* NbW$_{5}$Ta$_{6}$ [Immm, no. 71], under biaxial strain of -1.5% in the (001) plane, other dimensions fixed: HISS density of electronic states g(E) within roughly 0.4 eV on either side of the Fermi level 0.687 states/eV per atom, energy difference ΔE with respect to the unstrained lattice 12.84 meV per atom, ⟨σ$_{∥}$⟩ (tension positive) -8.694 GPa
* V$_{5}$BaO$_{8}$ [P4/m, no. 83], constrained to the BaNb$_{5}$O$_{8}$ lattice: HSE06 density of electronic states g(E) within roughly 0.4 eV on either side of the Fermi level 0.184 states/eV per atom
* Cu$_{2}$Gd$_{2}$S$_{5}$ [P4$_{2}$/m, no. 84]: r²SCAN density of electronic states g(E) within roughly 0.4 eV on either side of the Fermi level 0.304 states/eV per atom, DOS spin polarization near E$_{F}$ -0.71 %, Hill shear modulus 11.72 GPa, E$_{Hill}$ 33.48 GPa, C$_{11}$ 109.1 GPa, C$_{12}$ 63.11 GPa
* SnCu$_{4}$GeTe$_{6}$ [Cm, no. 8], +1% strain along the [010] axis, no transverse cell relaxation: PBEsol density of electronic states g(E) within roughly 0.4 eV on either side of the Fermi level 0.248 states/eV per atom, energy difference ΔE with respect to the unstrained lattice 0.705 meV per atom, uniaxial tensile stress (negative in compression) 0.884 GPa
* Zn$_{3}$CrSe$_{4}$ [P-43m, no. 215], magnetic ordering: ferromagnetic: WC density of electronic states g(E) within roughly 0.4 eV on either side of the Fermi level 0.470 states/eV per atom, DOS spin polarization near E$_{F}$ 99.98 %, largest local spin magnetic moment μ$_{spin}$ 3.251 μB
* Sn$_{3}$TaSe$_{8}$ [P3m1, no. 156]: r2SCAN+rVV10 (remark: doubtful: the average over energy may be far from the value at the Fermi level itself, and can even change the other way) density of electronic states g(E) within roughly 0.4 eV on either side of the Fermi level 0.210 states/eV per atom
* WNbO4 [I41md], on the lattice of WVO4: AM05+U density of electronic states g(E) within roughly 0.4 eV on either side of the Fermi level 0.294 states/eV per atom
* Ge$_{4}$Si$_{5}$C$_{3}$ [P3m1, no. 156], +0.8% isotropic strain within the (0001) plane: r²SCAN density of electronic states g(E) within roughly 0.4 eV on either side of the Fermi level 0.093 states/eV per atom, energy difference ΔE with respect to the unstrained lattice 1.387 meV per atom, ⟨σ$_{∥}$⟩ (tension positive) 1.790 GPa
* Co$_{4}$Hf$_{6}$Si$_{3}$Ge$_{3}$ [Amm2, no. 38]: HSE06 density of electronic states g(E) within roughly 0.4 eV on either side of the Fermi level 0.503 states/eV per atom
* Ruddlesden–Popper V$_{2}$Sr$_{3}$O$_{7}$ [I4/mmm, no. 139], +3.6% strain along the [100] axis, no transverse cell relaxation: PBEsol density of electronic states g(E) within roughly 0.4 eV on either side of the Fermi level 0.331 states/eV per atom, DOS spin polarization near E$_{F}$ 4.05 %, largest local spin magnetic moment μ$_{spin}$ 0.082 μB
* Al$_{3}$Co$_{2}$Fe$_{7}$ [Immm, no. 71], Immm ordering, 67% unlike pairs: PBEsol density of electronic states g(E) within roughly 0.4 eV on either side of the Fermi level 0.981 states/eV per atom, DOS spin polarization near E$_{F}$ -51.00 %, largest local spin magnetic moment μ$_{spin}$ 2.422 μB
* Pd$_{5}$Mn$_{3}$ [P4/mmm, no. 123], magnetic ordering: ferromagnetic: BEEF-vdW density of electronic states g(E) within roughly 0.4 eV on either side of the Fermi level 0.487 states/eV per atom, DOS spin polarization near E$_{F}$ -22.95 %, largest local spin magnetic moment μ$_{spin}$ 3.966 μB [experiment: Pd5Mn3 (orthorhombic, Cmmm): ordered moment = 3.4 μB (powder, for Mn, other of two inequivalent Mn sites, neutron diffraction)]
* NiCo$_{10}$Fe [Pmm2, no. 25], at a pressure of 15 GPa: HSEsol density of electronic states g(E) within roughly 0.4 eV on either side of the Fermi level 0.306 states/eV per atom, DOS spin polarization near E$_{F}$ -37.22 %, largest local spin magnetic moment μ$_{spin}$ 3.048 μB
* Cr$_{3}$Sn$_{2}$S$_{8}$ [C2/m, no. 12]: r²SCAN density of electronic states g(E) within roughly 0.4 eV on either side of the Fermi level 0.207 states/eV per atom, DOS spin polarization near E$_{F}$ -7.79 %, largest local spin magnetic moment μ$_{spin}$ 2.884 μB
* PbPtSr [P2$_{1}$3, no. 198]: TASK density of electronic states g(E) within roughly 0.4 eV on either side of the Fermi level 0.414 states/eV per atom
* Pt$_{4}$ZrSe$_{8}$Te$_{2}$ [P3m1, no. 156]: r2SCAN+D3(BJ) density of electronic states g(E) within roughly 0.4 eV on either side of the Fermi level 0.246 states/eV per atom, Hill shear modulus 28.50 GPa, E$_{Hill}$ 70.32 GPa, C$_{11}$ 151.1 GPa, C$_{12}$ 44.92 GPa, C$_{13}$ 25.97 GPa
* V$_{2}$SSe$_{3}$ [Pmn2$_{1}$, no. 31], -1.5% isotropic strain within the (001) plane: r2SCAN+rVV10 (remark: doubtful: the average over energy may be far from the value at the Fermi level itself, and can even change the other way) density of electronic states g(E) within roughly 0.4 eV on either side of the Fermi level 0.512 states/eV per atom
* orthorhombic NiTiSi: r²SCAN density of electronic states g(E) within roughly 0.4 eV on either side of the Fermi level 0.477 states/eV per atom
* NiCo$_{3}$Rh$_{8}$Mo$_{4}$ [Cm, no. 8]: HSE06 density of electronic states g(E) within roughly 0.4 eV on either side of the Fermi level 0.423 states/eV per atom, DOS spin polarization near E$_{F}$ 18.16 %, largest local spin magnetic moment μ$_{spin}$ 2.239 μB
* AuCuNi$_{2}$Te$_{8}$ [C2/m, no. 12]: vdW-DF-C09 density of electronic states g(E) within roughly 0.4 eV on either side of the Fermi level 0.557 states/eV per atom
* NbTaS$_{4}$ [P-3m1, no. 164]: r2SCAN+D3(BJ) density of electronic states g(E) within roughly 0.4 eV on either side of the Fermi level 0.650 states/eV per atom
* Mo$_{2}$Ta$_{4}$Zr$_{2}$Si$_{3}$Ge [C2, no. 5]: r²SCAN density of electronic states g(E) within roughly 0.4 eV on either side of the Fermi level 0.637 states/eV per atom
* PtWGe [Pnma, no. 62]: HSE03+SOC (remark: doubtful: the cell's symmetry or starting geometry may have kept it from a lower structure) density of electronic states g(E) within roughly 0.4 eV on either side of the Fermi level 0.451 states/eV per atom
* BiSc$_{2}$Sb [P-6m2, no. 187]: PBEsol density of electronic states g(E) within roughly 0.4 eV on either side of the Fermi level 0.288 states/eV per atom, energy per atom referenced to the P3m1-ordered phase with 25% unlike pairs 0.308 meV per atom
* Nb2Sn3SSe9 [P3m1]: PBEsol density of electronic states g(E) within roughly 0.4 eV on either side of the Fermi level 0.303 states/eV per atom
* Ni$_{4}$Co$_{3}$RuGe$_{4}$ [P3m1, no. 156]: r²SCAN density of electronic states g(E) within roughly 0.4 eV on either side of the Fermi level 0.651 states/eV per atom, DOS spin polarization near E$_{F}$ -22.64 %, largest local spin magnetic moment μ$_{spin}$ 1.293 μB
* Cd$_{5}$FeZr$_{6}$ [Immm, no. 71], at a pressure of 2 GPa: HSE06 density of electronic states g(E) within roughly 0.4 eV on either side of the Fermi level 0.401 states/eV per atom
* SnSTe [Cm, no. 8]: r2SCAN+rVV10 density of electronic states g(E) within roughly 0.4 eV on either side of the Fermi level 0.231 states/eV per atom
* NiCo$_{2}$Fe$_{3}$Mn$_{6}$ [Cm, no. 8]: r²SCAN density of electronic states g(E) within roughly 0.4 eV on either side of the Fermi level 1.270 states/eV per atom
* HfZr2Hg3 [I4/mmm]: r²SCAN (remark: doubtful: the average over energy may be far from the value at the Fermi level itself, and can even change the other way) density of electronic states g(E) within roughly 0.4 eV on either side of the Fermi level 0.666 states/eV per atom
* La4CuO7 [C2/m], +1.6% uniaxial strain along [100], other dimensions held: WC density of electronic states g(E) within roughly 0.4 eV on either side of the Fermi level 0.065 states/eV per atom
* NiCuRh$_{4}$Ru$_{6}$ [P3m1, no. 156]: r2SCAN+rVV10 density of electronic states g(E) within roughly 0.4 eV on either side of the Fermi level 1.095 states/eV per atom